Calculated properties

| Formula | Case | Functional | Remark | Result |
|---|---|---|---|---|
| organosilicate glass (SiCOH) with CH3/Si = 2/3 (Si27C18O45H54 model) | one NH3 molecule, transition-state geometry, bottleneck of one simulation cell, centered 1.82 Å from the nearest atom of the unperturbed host, shortest guest–host contact 2.22 Å (H···H) | r2SCAN+rVV10 | the glass is a bond-switching model | maximum guest harmonic frequency in the frozen-host approximation 3560 cm^-1; 2nd highest harmonic vibrational wavenumber of the guest in the rigid glass 3550 cm^-1; 3rd highest harmonic normal-mode frequency of the gas species with the glass network fixed 3440 cm^-1; 4th highest guest harmonic frequency in the frozen-host approximation 1660 cm^-1; 5th highest guest harmonic frequency in the frozen-host approximation 1640 cm^-1; 6th highest guest harmonic frequency in the frozen-host approximation 1110 cm^-1 |
| a-SiO2 after densification | one NH3 molecule, transition state with closest guest–host pair H···O at 1.99 Å, in one cell's bottleneck, bounded by a ring of 8 Si plus 8 O and centred 1.9 Å from the nearest atom of the glass without the guest | r2SCAN+rVV10 | the glass is a bond-switching model | 7th highest guest harmonic frequency in the frozen-host approximation 550 cm^-1; 8th highest guest harmonic frequency in the frozen-host approximation 510 cm^-1; 9th highest guest harmonic frequency in the frozen-host approximation 400 cm^-1; 10th highest guest harmonic frequency in the frozen-host approximation 350 cm^-1; 11th highest guest harmonic frequency in the frozen-host approximation 250 cm^-1 |
| organosilicate glass (SiCOH) with CH2 as a quarter of its bridges (modelled as Si32C16O48H32) | one Xe atom, at one cell's lowest site, centred 3.41 Å from the nearest atom of the undisturbed glass, closest contact Xe to H 3.42 Å, at rest | r2SCAN+rVV10 | the glass is a bond-switching model | maximum guest harmonic frequency in the frozen-host approximation 30 cm^-1; 2nd highest harmonic vibrational wavenumber of the guest in the rigid glass 20 cm^-1; 3rd highest harmonic normal-mode frequency of the gas species with the glass network fixed 10 cm^-1 |
| hydrogenated a-Si containing 10 atomic percent hydrogen (represented by H12Si108) | one HF molecule, at one cell's bottleneck, in a ring of 7 Si atoms, centred 1.93 Å from the nearest atom of the undisturbed glass, closest contact H to Si 1.87 Å, at the transition state | r2SCAN+rVV10 | a learned potential made the glass; for the intact gas, which may also react with the glass | maximum guest harmonic frequency in the frozen-host approximation 1960 cm^-1; 2nd highest harmonic vibrational wavenumber of the guest in the rigid glass 640 cm^-1; 3rd highest harmonic normal-mode frequency of the gas species with the glass network fixed 470 cm^-1; 4th highest guest harmonic frequency in the frozen-host approximation 300 cm^-1; 5th highest guest harmonic frequency in the frozen-host approximation 250 cm^-1 |
| amorphous Si36F8O68 representing fluorosilicate glass (SiOF) with 7 at.% F | one NH3 molecule, static, min.-energy site, 1 cell, d(center–nearest atom) = 2.38 Å in pristine glass, min. contact d(N···Si) = 2.05 Å | r2SCAN+rVV10 | the glass is a bond-switching model | 7th highest guest harmonic frequency in the frozen-host approximation 780 cm^-1; 8th highest guest harmonic frequency in the frozen-host approximation 750 cm^-1; 9th highest guest harmonic frequency in the frozen-host approximation 340 cm^-1; 10th highest guest harmonic frequency in the frozen-host approximation 280 cm^-1; 11th highest guest harmonic frequency in the frozen-host approximation 250 cm^-1; 12th highest guest harmonic frequency in the frozen-host approximation 190 cm^-1 |
| a-SiC:H with 42 at.% H (modeled as Si40C44H60) | one H2 molecule, transition-state geometry, bottleneck of one simulation cell, centered 1.78 Å from the nearest atom of the unperturbed host, shortest guest–host contact 1.68 Å (H···H) | r2SCAN+rVV10 | the glass is a bond-switching model | maximum guest harmonic frequency in the frozen-host approximation 4370 cm^-1; 2nd highest harmonic vibrational wavenumber of the guest in the rigid glass 650 cm^-1; 3rd highest harmonic normal-mode frequency of the gas species with the glass network fixed 460 cm^-1; 4th highest guest harmonic frequency in the frozen-host approximation 310 cm^-1; 5th highest guest harmonic frequency in the frozen-host approximation 260 cm^-1 |
| Si4O5N2 in non-crystalline form | one H2 molecule, static, min.-energy site, 1 cell, d(center–nearest atom) = 3.17 Å in pristine glass, min. contact d(H···O) = 2.89 Å | r2SCAN+rVV10 | a learned potential made the glass | maximum guest harmonic frequency in the frozen-host approximation 4340 cm^-1; 2nd highest harmonic vibrational wavenumber of the guest in the rigid glass 230 cm^-1; 3rd highest harmonic normal-mode frequency of the gas species with the glass network fixed 180 cm^-1; 4th highest guest harmonic frequency in the frozen-host approximation 160 cm^-1 |
| amorphous SiOCN containing 11 atomic percent hydrogen (modeled as Si40O40N18C10H14) | one H2O molecule, static, min.-energy site, 1 cell, d(center–nearest atom) = 1.97 Å in pristine glass, min. contact d(H···O) = 1.88 Å | r2SCAN+rVV10 | the glass is a bond-switching model; for the intact gas, which may also react with the glass | 7th highest guest harmonic frequency in the frozen-host approximation 200 cm^-1; 8th highest guest harmonic frequency in the frozen-host approximation 160 cm^-1; 9th highest guest harmonic frequency in the frozen-host approximation 100 cm^-1 |
| phosphosilicate glass with one P to eight Si (modelled as Si32P4O74) | one N2 molecule, at one cell's lowest site, centred 2.73 Å from the nearest atom of the undisturbed glass, closest contact N to O 2.74 Å, at rest | r2SCAN+rVV10 | the glass is a bond-switching model | maximum guest harmonic frequency in the frozen-host approximation 2500 cm^-1; 2nd highest harmonic vibrational wavenumber of the guest in the rigid glass 180 cm^-1; 3rd highest harmonic normal-mode frequency of the gas species with the glass network fixed 160 cm^-1; 4th highest guest harmonic frequency in the frozen-host approximation 120 cm^-1; 5th highest guest harmonic frequency in the frozen-host approximation 80 cm^-1; 6th highest guest harmonic frequency in the frozen-host approximation 50 cm^-1 |
| Ga2O3 in non-crystalline form | one He atom, transition state with closest guest–host pair He···O at 2.06 Å, in one cell's bottleneck, bounded by a ring of 4 Ga plus 4 O and centred 1.59 Å from the nearest atom of the glass without the guest | r2SCAN+rVV10 | a learned potential made the glass | maximum guest harmonic frequency in the frozen-host approximation 810 cm^-1; 2nd highest harmonic vibrational wavenumber of the guest in the rigid glass 410 cm^-1 |
| organosilicate glass (SiCOH) with CH3/Si = 1/3 (Si30C10O55H30 model) | one H2O molecule, at the transition state in the bottleneck of one simulation cell, centered 1.86 Å from the nearest atom of the unperturbed glass, shortest contact H···O 1.91 Å | r2SCAN+rVV10 | the glass is a bond-switching model | maximum guest harmonic frequency in the frozen-host approximation 3830 cm^-1; 2nd highest harmonic vibrational wavenumber of the guest in the rigid glass 3730 cm^-1; 3rd highest harmonic normal-mode frequency of the gas species with the glass network fixed 1650 cm^-1; 4th highest guest harmonic frequency in the frozen-host approximation 470 cm^-1; 5th highest guest harmonic frequency in the frozen-host approximation 280 cm^-1; 6th highest guest harmonic frequency in the frozen-host approximation 230 cm^-1 |
| amorphous SiO2 with one OH group per six Si atoms (Si36O75H6 model) | one Ar atom, one cell's permeation bottleneck, transition state, inside a 11 Si/11 O ring, center 1.51 Å from the nearest original glass atom position, tightest contact 2.49 Å from Ar to H | r2SCAN+rVV10 | the glass is a bond-switching model | maximum guest harmonic frequency in the frozen-host approximation 260 cm^-1; 2nd highest harmonic vibrational wavenumber of the guest in the rigid glass 100 cm^-1 |
| amorphous Al2SiO5 | one H2 molecule, at one cell's lowest site, centred 2.56 Å from the nearest atom of the undisturbed glass, closest contact H to O 2.24 Å, at rest | r2SCAN+rVV10 | a learned potential made the glass | maximum guest harmonic frequency in the frozen-host approximation 4320 cm^-1; 2nd highest harmonic vibrational wavenumber of the guest in the rigid glass 530 cm^-1; 3rd highest harmonic normal-mode frequency of the gas species with the glass network fixed 440 cm^-1; 4th highest guest harmonic frequency in the frozen-host approximation 300 cm^-1; 5th highest guest harmonic frequency in the frozen-host approximation 260 cm^-1 |
| hydrogenated silicon nitride glass (SiN:H, H atomic fraction 20%) represented by Si44N62H26 | one NH3 molecule, static, min.-energy site, 1 cell, d(center–nearest atom) = 0.93 Å in pristine glass, min. contact d(N···H) = 1.89 Å | r2SCAN+rVV10 | the glass is a bond-switching model; for the intact gas, which may also react with the glass; counted from a lower form of the glass | maximum guest harmonic frequency in the frozen-host approximation 3490 cm^-1; 2nd highest harmonic vibrational wavenumber of the guest in the rigid glass 3480 cm^-1; 3rd highest harmonic normal-mode frequency of the gas species with the glass network fixed 3380 cm^-1; 4th highest guest harmonic frequency in the frozen-host approximation 1650 cm^-1; 5th highest guest harmonic frequency in the frozen-host approximation 1630 cm^-1; 6th highest guest harmonic frequency in the frozen-host approximation 1180 cm^-1 |
| B/P co-doped amorphous silica (3 B and 2 P per 14 Si, Si28B6P4O75 supercell) | one Ne atom, at one cell's bottleneck, in a ring of 5 Si, 1 B, 1 P and 7 O atoms, centred 2.25 Å from the nearest atom of the undisturbed glass, closest contact Ne to B 2.47 Å, at the transition state | r2SCAN+rVV10 | the glass is a bond-switching model | maximum guest harmonic frequency in the frozen-host approximation 240 cm^-1; 2nd highest harmonic vibrational wavenumber of the guest in the rigid glass 140 cm^-1 |
| amorphous sp²-bonded BN | one Ar atom, at one cell's lowest site, centred 3.15 Å from the nearest atom of the undisturbed glass, closest contact Ar to B 3.16 Å, at rest | r2SCAN+rVV10 | the glass is a bond-switching model | maximum guest harmonic frequency in the frozen-host approximation 110 cm^-1; 2nd highest harmonic vibrational wavenumber of the guest in the rigid glass 80 cm^-1; 3rd highest harmonic normal-mode frequency of the gas species with the glass network fixed 40 cm^-1 |
| Si22C22O33H66 model of organosilicate glass (SiCOH) with a methyl-to-silicon ratio of 1 | one Xe atom, at the transition state in the bottleneck of one simulation cell, centered 1.77 Å from the nearest atom of the unperturbed glass, shortest contact Xe···H 2.82 Å | r2SCAN+rVV10 | the glass is a bond-switching model | maximum guest harmonic frequency in the frozen-host approximation 70 cm^-1; 2nd highest harmonic vibrational wavenumber of the guest in the rigid glass 50 cm^-1 |
| HfSiO4 in non-crystalline form | one Ar atom, static, min.-energy site, 1 cell, d(center–nearest atom) = 3.32 Å in pristine glass, min. contact d(Ar···O) = 3.37 Å | r2SCAN+rVV10 | a learned potential made the glass | maximum guest harmonic frequency in the frozen-host approximation 60 cm^-1; 2nd highest harmonic vibrational wavenumber of the guest in the rigid glass 60 cm^-1; 3rd highest harmonic normal-mode frequency of the gas species with the glass network fixed 30 cm^-1 |
| hydrogenated amorphous silicon carbon nitride (SiCN:H) with 39 at.% H (model composition Si36N22C28H54) | one HCl molecule, at one cell's bottleneck, in a ring of 9 Si, 6 C and 3 N atoms, centred 2.03 Å from the nearest atom of the undisturbed glass, closest contact H to C 1.95 Å, at the transition state | r2SCAN+rVV10 | the glass is a bond-switching model; for the intact gas, which may also react with the glass; the top is approximate, as no saddle converged | maximum guest harmonic frequency in the frozen-host approximation 2150 cm^-1; 2nd highest harmonic vibrational wavenumber of the guest in the rigid glass 680 cm^-1; 3rd highest harmonic normal-mode frequency of the gas species with the glass network fixed 630 cm^-1; 4th highest guest harmonic frequency in the frozen-host approximation 230 cm^-1; 5th highest guest harmonic frequency in the frozen-host approximation 140 cm^-1 |
| Al2O3 in non-crystalline form | one H2O molecule, static, min.-energy site, 1 cell, d(center–nearest atom) = 2.35 Å in pristine glass, min. contact d(H···O) = 1.59 Å | r2SCAN+rVV10 | a learned potential made the glass; bonds of the glass change; for the intact gas, which may also react with the glass | 7th highest guest harmonic frequency in the frozen-host approximation 460 cm^-1; 8th highest guest harmonic frequency in the frozen-host approximation 340 cm^-1; 9th highest guest harmonic frequency in the frozen-host approximation 290 cm^-1 |
| amorphous SiBCN containing 8 atomic percent hydrogen (modeled as Si28B24N54C8H10) | one CH4 molecule, most favorable site in one cell, center to nearest glass atom 2.61 Å before insertion, shortest contact after insertion 2.04 Å for H–H, no thermal motion | r2SCAN+rVV10 | the glass is a bond-switching model; bonds of the glass change; for the intact gas, which may also react with the glass; counted from a lower form of the glass | maximum guest harmonic frequency in the frozen-host approximation 3190 cm^-1; 2nd highest harmonic vibrational wavenumber of the guest in the rigid glass 3150 cm^-1; 3rd highest harmonic normal-mode frequency of the gas species with the glass network fixed 3130 cm^-1; 4th highest guest harmonic frequency in the frozen-host approximation 3020 cm^-1; 5th highest guest harmonic frequency in the frozen-host approximation 1550 cm^-1; 6th highest guest harmonic frequency in the frozen-host approximation 1530 cm^-1 |
| H-free amorphous silicon oxycarbide with 9 at.% C (Si42C10O64 model) | one NO molecule, TS at one cell's bottleneck, 10 Si/1 C/9 O ring, center 2.35 Å from nearest undisplaced glass atom, min. contact N–O 2.46 Å | r2SCAN+rVV10 | the glass is a bond-switching model; the search can miss sites where the gas takes an electron or reacts | maximum guest harmonic frequency in the frozen-host approximation 1950 cm^-1; 2nd highest harmonic vibrational wavenumber of the guest in the rigid glass 260 cm^-1; 3rd highest harmonic normal-mode frequency of the gas species with the glass network fixed 220 cm^-1; 4th highest guest harmonic frequency in the frozen-host approximation 190 cm^-1; 5th highest guest harmonic frequency in the frozen-host approximation 110 cm^-1 |
| Si2N2O in non-crystalline form | one triplet O2 molecule, at one cell's bottleneck, in a ring of 6 Si, 5 N and 1 O atoms, centred 1.85 Å from the nearest atom of the undisturbed glass, closest contact O to N 2.36 Å, at the transition state | r2SCAN+rVV10 | a learned potential made the glass; the search can miss sites where the gas takes an electron or reacts; for the intact gas, which may also react with the glass | maximum guest harmonic frequency in the frozen-host approximation 1460 cm^-1; 2nd highest harmonic vibrational wavenumber of the guest in the rigid glass 380 cm^-1; 3rd highest harmonic normal-mode frequency of the gas species with the glass network fixed 310 cm^-1; 4th highest guest harmonic frequency in the frozen-host approximation 220 cm^-1; 5th highest guest harmonic frequency in the frozen-host approximation 180 cm^-1 |
| hydrogenated amorphous silicon carbon nitride (SiCN:H) with 21 at.% H (model composition Si46N32C26H28) | one Ne atom, geometry: transition state, site: bottleneck of one cell, ring atoms: 11 Si, 5 C, 6 N, center to nearest atom of undisturbed glass: 1.83 Å, closest contact: Ne–H 1.97 Å | r2SCAN+rVV10 | the glass is a bond-switching model | maximum guest harmonic frequency in the frozen-host approximation 230 cm^-1; 2nd highest harmonic vibrational wavenumber of the guest in the rigid glass 120 cm^-1 |
| amorphous TiO2 | one H2 molecule, at one cell's bottleneck, in a ring of 5 Ti and 5 O atoms, centred 1.11 Å from the nearest atom of the undisturbed glass, closest contact H to O 1.98 Å, at the transition state | r2SCAN+rVV10 | a learned potential made the glass; for the intact gas, which may also react with the glass | maximum guest harmonic frequency in the frozen-host approximation 4250 cm^-1; 2nd highest harmonic vibrational wavenumber of the guest in the rigid glass 1040 cm^-1; 3rd highest harmonic normal-mode frequency of the gas species with the glass network fixed 890 cm^-1; 4th highest guest harmonic frequency in the frozen-host approximation 650 cm^-1; 5th highest guest harmonic frequency in the frozen-host approximation 350 cm^-1 |